Calculated properties

Ge3Si2 (I41/amd), neutral Ge interstitial, 30-atom cell by HSE06 hybrid DFT => calculated gap between filled and empty levels 0.118 eV
cubic CSc₆Si₂ (No. 225), Zr-for-Sc substitution, substituted fraction x = 1/24 by r2SCAN meta-GGA => substitution energy 0.15 eV
triclinic InSe₃ (No. 1), Bi-for-Se substitution (site 6 of 6), 8.33% Bi-doped by rVV10 => calculated gap between filled and empty levels 0.000 eV
tetragonal Ba₂CuO₈Pd₅ (No. 115) by r2SCAN meta-GGA (remark: doubtful) => energy of formation -1.20 eV/atom
tetragonal ScTeY (No. 129), neutral Sc-on-Y antisite defect, supercell size: 24 atoms, reference: pure elements by DFT-LDA (remark: doubtful: it includes the strain energy of another functional's geometry) => defect formation energy 0.61 eV
orthorhombic BaNb₂O₆(1 0 0) (No. 55), 9.1 Å thin film by DFT (PBEsol) => ionization energy 5.93 eV
tetragonal Al₄Fe₅Ga(1 1 0) (No. 123), 4.0 Å thin film by PBEsol+DMFT => calculated band gap 0.00 eV
orthorhombic Ge₂Si₄Sn (No. 44), neutral Sn-site vacancy (next to 4 Si), supercell size: 28 atoms, reference: pure elements by DFT (PBEsol) (remark: doubtful: a label or description may not fit the structure that was computed) => defect formation energy 1.81 eV